{"compound": "PbCd5S2Se4", "space_group": "Cm, #8", "system": "+0.75% [010] uniaxial strain", "method": "MACE-MPA-0 (machine-learned potential)", "ΔE vs. the undeformed cell [meV atom⁻¹]": 0.163, "uniaxial stress (+ tensile, − compressive) [GPa]": 0.229}
{"compound": "Fe3Co3Mg2C2", "space_group": "P4mm, #99", "system": "under uniaxial strain of +1% in the [110] direction, other dimensions fixed", "method": "SevenNet-0 (machine-learned potential)", "ΔE vs. the undeformed cell [meV atom⁻¹]": 0.745, "uniaxial stress (+ tensile, − compressive) [GPa]": 2.162}
{"compound": "ordered Ta0.5Nb0.5N", "space_group": "P-6, #174", "system": "-2.4% equibiaxial strain in (0001), other strain components zero", "method": "GGA-PBEsol", "remark": "doubtful", "ΔE vs. the undeformed cell [meV atom⁻¹]": 32.31}
{"compound": "GaAl2As3", "space_group": "P3m1, #156", "system": "+2% equibiaxial strain in (11-20), other strain components zero", "method": "GFN1-xTB (tight binding)", "ΔE vs. the undeformed cell [meV atom⁻¹]": 7.852, "average in-plane stress (tensile positive) [GPa]": 2.651}